orthorhombic CdHg6SeTe6 (No. 44), substitutional Ga on the Hg site (Ga_Hg) (site 1 of 3), 1/12 substitution by SevenNet-l3i5 (machine-learned potential) → ΔE_sub -0.32 eV
hexagonal La3Pd2CuAl3 (No. 189), (10-10) surface, slab thickness = 6.3 Å by PBEsol → work function φ 2.66 eV
tetragonal CaMnSb2 (No. 129), (100) surface, slab thickness = 4.3 Å by mBEEF (remark: not the ground state) → density of states N(E) averaged over approximately E_F ± 0.2 eV 0.405 states/eV per atom, largest atomic spin magnetic moment 3.820 μ_B
In3Al3P5As (Pmm2) by PBEsol → calculated widest gap in the density of states around E_F 1.155 eV, calculated HOMO-LUMO energy gap ΔE_HL 1.155 eV
rocksalt barium monoxide by r2SCAN → bulk elastic modulus 76 GPa [experiment: bulk modulus 72 GPa (adiabatic)]
orthorhombic BeZnS2 (No. 33), neutral interstitial Cu atom (Cu_i), 32 atoms per supercell, pure elements as reference by r2SCAN → formation enthalpy 3.81 eV
Mg4STe3 (Pmn21), Cl substituting for S, 1 in 4 by MS1 → calculated widest gap in the density of states around E_F 2.990 eV, calculated HOMO-LUMO energy gap ΔE_HL 0.000 eV
beta-beryllia, substitutional Ge on the Be site (Ge_Be), 1/16 substitution by TPSS (remark: doubtful: it includes the strain energy of another functional's geometry) → ΔE_sub 6.77 eV
monoclinic bismuth disulfide (No. 12), substitutional Te on the Bi site (Te_Bi) (site 1 of 2), 1/12 substitution by PET-OMAD-S+D3(BJ) (machine-learned potential) → ΔE_sub 1.49 eV
monoclinic Ni2GaS3 (No. 9), neutral antisite S on the Ni sublattice (S_Ni) (site 1 of 2), 36 atoms per supercell, pure elements as reference by r2SCAN → formation enthalpy 1.97 eV
monoclinic Mo2S3Te (No. 10) by HSE03 → calculated widest gap in the density of states around E_F 0.822 eV, calculated HOMO-LUMO energy gap ΔE_HL 0.822 eV
triclinic Ba2Ru7O18 (No. 2), substitutional Au on the Ru site (Au_Ru) (site 4 of 4), 1/7 substitution by r2SCAN (remark: doubtful) → ΔE_sub 3.90 eV